r2SCAN gives Nb4W2Ta3Mo (Amm2, no. 38) a mean Ta–neighbor distance (8 nearest neighbors) of 2.830 Å.